DFT results

Q: What does dielectric-dependent PBE0 give for a-PScO4/GaN (remark: a learned potential made the glass)?
A: The computed insulator band gap is 8.209 eV.

Q: What does dielectric-dependent PBE0 give for a-Si0.9Zn0.1O1.9/InGaP2 (remark: a learned potential made the glass; this method failed its lab check)?
A: The computed insulator band gap is 8.902 eV.

Task: estimate the dielectric-dependent PBE0 result for a-Nb0.7Zr0.3O2.35/InGaAs2 (remark: a learned potential made the glass; this method failed its lab check).
Answer: computed insulator band gap 5.316 eV

Task: estimate the dielectric-dependent PBE0 result for amorphous Ba0.9Hf0.1O1.1 on Ge (remark: a learned potential made the glass; this method failed its lab check).
Answer: computed insulator band gap 4.102 eV

Task: estimate the dielectric-dependent PBE0 result for amorphous Zr0.8Ta0.2O2.1 on GaN (remark: a learned potential made the glass).
Answer: computed insulator band gap 5.548 eV

Q: What does dielectric-dependent PBE0 give for a-Nb0.9Hf0.1O2.45/GaN (remark: a learned potential made the glass)?
A: The computed insulator band gap is 5.351 eV.

Q: What does dielectric-dependent PBE0 give for a-B0.7Nb0.3O1.8/4H-SiC (remark: a learned potential made the glass)?
A: The computed insulator band gap is 6.828 eV.

Task: estimate the dielectric-dependent PBE0 result for a-Ti0.6Si0.4O2/SiGe (remark: a learned potential made the glass; this method failed its lab check).
Answer: computed insulator band gap 6.119 eV

Task: estimate the dielectric-dependent PBE0 result for a-Nb0.7Tm0.3O2.2/Si (remark: a learned potential made the glass; this method failed its lab check; 4f levels left out).
Answer: computed insulator band gap 5.432 eV

Q: What does dielectric-dependent PBE0 give for a-HfO2/SiGe (remark: a learned potential made the glass; this method failed its lab check)?
A: The computed insulator band gap is 6.232 eV.

Q: What does dielectric-dependent PBE0 give for a-B2Si2O7/monolayer MoS2 (remark: a learned potential made the glass; this method failed its lab check)?
A: The computed insulator band gap is 10.426 eV.

Q: What does dielectric-dependent PBE0 give for a-Ta0.7Hf0.3O2.35/monolayer MoS2 (remark: a learned potential made the glass; this method failed its lab check)?
A: The computed insulator band gap is 5.747 eV.

Task: estimate the dielectric-dependent PBE0 result for a-Sc0.9Lu0.1O1.5/GaN (remark: a learned potential made the glass).
Answer: computed insulator band gap 5.891 eV

Q: What does dielectric-dependent PBE0 give for a-MgSiO3/GaN (remark: a learned potential made the glass)?
A: The computed insulator band gap is 7.860 eV.

Q: What does dielectric-dependent PBE0 give for amorphous Mg0.6Zr0.4O1.4 on GaN (remark: a learned potential made the glass)?
A: The computed insulator band gap is 6.016 eV.

Q: What does dielectric-dependent PBE0 give for a-BTaO4/GaN (remark: a learned potential made the glass)?
A: The computed insulator band gap is 6.522 eV.

Q: What does dielectric-dependent PBE0 give for amorphous Mg0.8Y0.2O1.1 on 4H-SiC (remark: a learned potential made the glass)?
A: The computed insulator band gap is 5.653 eV.

Task: estimate the dielectric-dependent PBE0 result for a-B0.9Al0.1O1.5/GaN (remark: a learned potential made the glass).
Answer: computed insulator band gap 10.032 eV

Q: What does dielectric-dependent PBE0 give for amorphous Er2Ti2O7 on GaN (remark: a learned potential made the glass; 4f levels left out)?
A: The computed insulator band gap is 5.364 eV.

Task: estimate the dielectric-dependent PBE0 result for amorphous Be0.9La0.1O1.05 on GaN (remark: a learned potential made the glass).
Answer: computed insulator band gap 7.508 eV

Q: What does dielectric-dependent PBE0 give for a-Y2Zr2O7/GaN (remark: a learned potential made the glass)?
A: The computed insulator band gap is 5.725 eV.

Q: What does dielectric-dependent PBE0 give for a-Y0.6Si0.4O1.24N0.31/4H-SiC (remark: a learned potential made the glass)?
A: The computed insulator band gap is 5.490 eV.

Task: estimate the dielectric-dependent PBE0 result for a-Ti0.8Al0.2O1.9/GaN (remark: a learned potential made the glass).
Answer: computed insulator band gap 4.718 eV

Q: What does dielectric-dependent PBE0 give for a-Hf0.9Si0.1O2/Ge (remark: a learned potential made the glass; this method failed its lab check)?
A: The computed insulator band gap is 6.480 eV.

Task: estimate the dielectric-dependent PBE0 result for a-Hf0.6B0.4O1.8/InGaAs2 (remark: a learned potential made the glass; this method failed its lab check).
Answer: computed insulator band gap 7.011 eV

Q: What does dielectric-dependent PBE0 give for a-Zr0.6Dy0.4O1.54N0.17/Ge (remark: a learned potential made the glass; this method failed its lab check; 4f levels left out)?
A: The computed insulator band gap is 4.697 eV.

Task: estimate the dielectric-dependent PBE0 result for a-Ca0.6Si0.4O1.4/4H-SiC (remark: a learned potential made the glass).
Answer: computed insulator band gap 6.775 eV

Q: What does dielectric-dependent PBE0 give for a-Sm0.7Mg0.3O1.35/GaN (remark: a learned potential made the glass; 4f levels left out)?
A: The computed insulator band gap is 5.322 eV.

Task: estimate the dielectric-dependent PBE0 result for a-Lu0.6Zr0.4O1.7/GaN (remark: a learned potential made the glass).
Answer: computed insulator band gap 5.757 eV

Task: estimate the dielectric-dependent PBE0 result for a-B0.6Nb0.4O1.9/4H-SiC (remark: a learned potential made the glass).
Answer: computed insulator band gap 6.251 eV

Q: What does dielectric-dependent PBE0 give for amorphous B2Si2O7 on 4H-SiC (remark: a learned potential made the glass)?
A: The computed insulator band gap is 10.426 eV.

Task: estimate the dielectric-dependent PBE0 result for a-Hf0.8Al0.2O1.16N0.5/InGaAs2 (remark: a learned potential made the glass; this method failed its lab check).
Answer: computed insulator band gap 4.319 eV